[r2SCAN+rVV10] HfSiO4 in non-crystalline form, one Kr atom (remark: not checked against measurements; a learned potential made the glass): insertion energy at the most favorable site (from the gas phase, negative when bound, median across 5 cells) = -0.22 eV, energy of solution from the free gas into the most stable site, zero-point energy included (negative if bound, median of 5 simulation cells) = -0.21 eV
[DFT-r2SCAN] amorphous InGaZnO4 with a low mass density of 5.24 g cm⁻³, In atom (bonded to 6 O; 3.85 Å from the defect) at an O vacancy holding one H (charge -1; as H on metal; the missing O was bonded to 2 In, 1 Ga and 1 Zn; nearest metals Zn at 1.8 Å, Ga at 1.9 Å, In at 2.0 Å, In at 2.6 Å and In at 3.8 Å) (remark: such values missed their lab check, which had only other elements; a learned potential made the glass; it may ionize in a larger cell; metals trap two of the electrons, and in HSE06 such forms are almost never as stable as charge +1): ¹¹⁵In C_Q = -173 MHz, quadrupolar asymmetry parameter ηQ = 0.88
[HSE06 on r2SCAN geometries] amorphous gallium zinc oxide with an atomic Ga:Zn ratio of 1:1, H atom (neighbours Zn at 1.68 Å (which has 3 O), Zn at 1.75 Å (3 O); nearest O at 2.79 and 2.90 Å) at an O vacancy holding one H (charge +1; as H on metal; the missing O was bonded to 2 Ga and 2 Zn; nearest metals Zn at 1.6 Å, Zn at 1.9 Å, Ga at 3.1 Å, Zn at 3.1 Å and Ga at 3.2 Å) (remark: such values missed their lab check, which had only other elements; a learned potential made the glass; includes a lasting rearrangement of the glass): electric quadrupole coupling constant C_Q of the ²H nucleus = 0.056 MHz, quadrupolar asymmetry parameter ηQ = 0.49
[r2SCAN on HSE06 geometries] monoclinic hafnia [P21/c], N–F defect pair (N_O–F_i), charge -1, spin 1/2, on the O site with 3 Hf at a mean 2.08 Å, about C1 symmetry, nucleus: N with 3 Hf at 2.10 to 2.15 Å and 1 F at 2.15 Å, part of the defect and with the most spin (remark: this charge is never the stable one): CQ(¹⁴N) = 5.29 MHz, spin density integrated over the atom's Voronoi cell = 0.783 electrons
[r2SCAN+rVV10] otherwise H-covered Si(110), reaction SiH3CH3(g) → SiH2CH3* + H* (dissociative adsorption; SiH2CH3 goes to the Ge atom and H to the Si atom) at two bonded surface atoms (bare Si and bare Ge), 1.25 nm² cell: TS distance between the Si and Ge atoms that become bonded = 2.93 angstrom, TS distance between the H and Si atoms that become bonded = 1.57 angstrom, TS bond length of the Si–H bond that is cleaved = 1.84 angstrom, lower bound on the imaginary frequency of the transition state = 197 cm^-1
[r2SCAN on r2SCAN+rVV10 geometries] Sc substituting for Ga paired with O substituting for N at the 180° domain wall on (21-30) in wurtzite GaN, an IDB* with a kink every 2½ cells, whose step moves those kinks, charge +1, defect at (0.333, 0.667, 0) and (-0.333, 0.333, 0) of the non-polar parent's cell, one defect per 87 Å² of wall (remark: not checked against measurements; uncorrected for its images' field, which can attract the wall): overall activation energy for the domain wall to cross the defect, easier direction = 1.425 eV, highest overall energy barrier for domain-wall motion past the defect in the harder direction = 1.449 eV
[DFT-r2SCAN] SiO2/Si0.75Ge0.25(110) interface with the Si0.75Ge0.25 strained to Si, Si dangling bond (backed by three Si, a centre of the Pb family) near the interface, 0.7 Å into the Si0.75Ge0.25 from interface 2, total charge 0, reaction: Si-H → bare Si + H in a nearby bond (remark: one path at one site in one model; only H's modes are counted; the same calculation in HSE06 missed its lab check): ZPE correction to the forward barrier (H) = -0.068 eV, zero-point correction to the forward migration or reaction barrier for ²H = -0.048 eV, ZPE correction to the reverse activation energy (H) = -0.055 eV, change in reverse barrier height due to zero-point energy, D case = -0.039 eV, reaction ZPE change, products minus reactants, with ¹H = -0.013 eV, reaction-energy shift from zero-point motion for ²H = -0.009 eV
[harmonic transition-state theory on r2SCAN+rVV10//rev-vdW-DF2] SiBrI* → SiBr* + I* on the Si-terminated tetragonal MoSi2(112) surface (remark: the same calculation in rev-vdW-DF2 missed its lab check on barriers): log₁₀ of the forward rate constant kf (s⁻¹) at 200 °C = 11.2, log₁₀ of the forward rate constant kf (s⁻¹) at 300 °C = 11.4, log₁₀ of the forward rate constant kf (s⁻¹) at 400 °C = 11.5
[HSE06 ΔSCF on r2SCAN+rVV10 geometries] bare Si(100) p(2×2) surface with tilted dimers, N atom (bonded to 2 C and Si, and to Si of the surface) of intact adsorbed SiH3(NEt2), coverage 0.85 per nm² (remark: its lab check passed, but had no case like this; at best metastable, as a reacted form is lower): N 1s binding energy (referenced to the vacuum level of the adsorbate-free surface, calibrated to one measured line) = 404.95 eV
[ωB97M-V/C-PCM//B3LYP-D4] Ge-Si bond breaking by H2O in the water-solvated Ge(GeH3)(SiH3)(OH)-SiH3 cluster model of SiGe, 3 further explicit waters, in pure water, direct path with no adduct (remark: this method missed its lab check; ωB97M-V's barriers for Ge and SiGe are far above those from measured etch rates): maximum Gibbs energy rise from the reactants or any minimum to a later transition state at 25 °C = 169.8 kJ/mol, log10 of the per-bond transition state theory rate in s⁻¹ at 25 °C in pure H2O = -17.0
[r2SCAN + defect scattering theory] ZrSi2 [Cmcm], off-center Pt on Zr's site (remark: not checked against measurements): Tr(Δρ0)/(3c) (c → 0) = 75.0 μΩ cm per at.%, a-axis residual resistivity per atomic percent in the dilute limit = 56.1 μΩ cm per at.%, dilute-limit defect resistivity per at.% for current along b = 122 μΩ cm per at.%, Δρ0,c per at.% in the dilute limit = 47.3 μΩ cm per at.%
[r2SCAN with HSE06 band edges] Ge (germanium), substitutional Gd, with the pure elements as reservoirs (remark: an unsure finite-size correction; the guest's 4f shell is frozen; not checked against measurements): E_form (EF at midgap) = 1.29 eV, most stable charge state with the Fermi level at midgap = -1 e
[DFT-HSE06] near-interface O vacancy in Al2O3/Si(001), 2.8 Å into the amorphous Al2O3 from interface 1, the upper (001) face of Si against Al2O3, at a site bonded to 3 Al (remark: one site in one model; a nearby site is lower; a lower state of another sort isn't counted; a lower structure may be missing; this method missed its lab check; includes rebonding): mass-weighted structural difference between the equilibrium geometries in charge states +2 and 0 = 12.5 amu^½ Å
[PBEsol ΔSCF on r2SCAN+rVV10 geometries] (101) face of alpha-cristobalite SiO2 carrying 4.9 hydroxyls per square nanometre as single silanols, C atom (in C2H6GaO3; bonded to 3 H and Ga) of the adsorbed product of the step O-GaMe2* + O3 → O-GaMe(CH2-OOOH)* (earlier: GaMe3 binds at O-H and loses Me as CH4), coverage 0.61 per nm² (remark: not checked against measurements; the product may have lower forms): C 1s XPS chemical shift vs. gas-phase Ga(CH3)3 (C bonded to 3 H and Ga) = -0.18 eV
[PBE0-D4//rev-vdW-DF2] solid Fe(tmeda)(hfac)2, molecular crystal, space group P21/c, 4 formula units per primitive cell (remark: the same calculation in rev-vdW-DF2 missed its lab check on differences between like compounds): static energy of sublimation ΔE_sub, phonons and molecular vibrations excluded = 104.9 kJ/mol, heat of sublimation at 298 K (approximated as static energy − 2RT) = 100.0 kJ/mol, D4 dispersion contribution to the static sublimation energy = 117.2 kJ/mol
[harmonic transition-state theory on rev-vdW-DF2] SiCl3F* → SiCl3* + F* on the Si-terminated TaSi2(10-12) surface (remark: this method missed its lab check on barriers; the saddle is mainly another motion than the bond's breaking): log₁₀ of the forward rate constant kf (s⁻¹) at 200 °C = 5.3, log₁₀ of the forward rate constant kf (s⁻¹) at 300 °C = 6.5, log₁₀ of the forward rate constant kf (s⁻¹) at 400 °C = 7.3, log10 of the site-normalized backward rate constant in s⁻¹ at unit coverages, 300 °C = 2.4, log10 of the reaction probability per gas-surface collision at 300 °C = -6.5
[DFT (LDA)] ML SnTe (structure type: SnS), at +4% strain along the armchair axis with the other axis held, relaxed from a polar start (remark: not checked against measurements): 2D normal stress along the armchair axis (tension positive, compression negative) = 1.33 N/m, 2D normal stress along the zigzag axis (tension positive, compression negative) = 0.84 N/m
[transition-state theory with Eckart tunneling on r2SCAN-D4//ωB97X-D3(BJ)] gas-phase reaction Hf(N(CH3)2)4 + Si(NH2)4 → Hf(NHSi(NH2)3)(N(CH3)2)3 + HN(CH3)2, second reactant: a molecular model of an amino group; surface modeled: silicon nitride (remark: not checked against measurements; another of the model's groups binds in the highest saddle, which may lie too low; overstated, as the saddle lies below the reactants): log₁₀ of the second-order rate constant (cm³ molecule⁻¹ s⁻¹) in the infinite-pressure limit at 100 °C = -13.1, log₁₀ of the second-order rate constant (cm³ molecule⁻¹ s⁻¹) in the infinite-pressure limit at 200 °C = -13.8, log₁₀ of the second-order rate constant (cm³ molecule⁻¹ s⁻¹) in the infinite-pressure limit at 300 °C = -14.2, log₁₀ of the second-order rate constant (cm³ molecule⁻¹ s⁻¹) in the infinite-pressure limit at 400 °C = -14.5
[DFT-r2SCAN] polar Pca2₁ Hf0.5Zr0.5O2 containing Ga on 12.5% of cation sites together with compensating O-site vacancies on 3.12% of O sites, (111) film at 0% biaxial strain, one quasi-random Hf14Zr14Ga4O62 cell, single domain, axis 1 the long one and 3 along the polarization as counted from fluorite (remark: not checked against measurements; the polar phase is strongly distorted): C44 = 70 GPa, C55 = 51 GPa, C66 = 83 GPa
[ωB97M-V//ωB97X-D3(BJ)] gas-phase dissociation Mo(allyl)⁺ → Mo + allyl⁺ (remark: not checked against measurements): dissociation energy D_0 = 3.85 eV
[RPBE//rev-vdW-DF2] CHNH2 adsorbed on Ru(10-15) (remark: the same calculation in rev-vdW-DF2 missed its lab check): formation energy E_f with respect to gaseous CH4, NH3 and H2 = 1.15 eV
[LAK] orthorhombic Ba2BiSb2 [Immm], r2SCAN structure, axes a < b < c (remark: without dispersion, so weakly bound layers or chains may lie too far apart): ⟨vF⟩ = 7.69 ×10⁵ m/s
[scalar-relativistic r2SCAN] isolated system of one neutral calcium atom and one neutral selenium atom, lowest electronic state found: energy separation of the two lowest-lying electronic configurations found at an internuclear distance of 0.45 Å = 0.04 eV, energy separation of the two lowest-lying electronic configurations found at an internuclear distance of 0.5 Å = 0.03 eV, energy separation of the two lowest-lying electronic configurations found at an internuclear distance of 0.6 Å = 0.03 eV, energy separation of the two lowest-lying electronic configurations found at an internuclear distance of 0.7 Å = 0.30 eV, energy separation of the two lowest-lying electronic configurations found at an internuclear distance of 0.8 Å = 0.87 eV, energy separation of the two lowest-lying electronic configurations found at an internuclear distance of 0.9 Å = 0.73 eV
[DFT-PBEsol] orthorhombic IrSnY [Pnma], r2SCAN structure, axes b < a < c: ballistic conductance per unit area across the (001) plane = 0.300 ×10¹⁵ S/m², ballistic conductance per unit area across the (100) plane = 0.500 ×10¹⁵ S/m², ballistic conductance per unit area across the (010) plane = 0.453 ×10¹⁵ S/m², ballistic conductance per unit area across the (110) plane = 0.490 ×10¹⁵ S/m², ballistic conductance per unit area across the (101) plane = 0.452 ×10¹⁵ S/m², ballistic conductance per unit area across the (011) plane = 0.424 ×10¹⁵ S/m²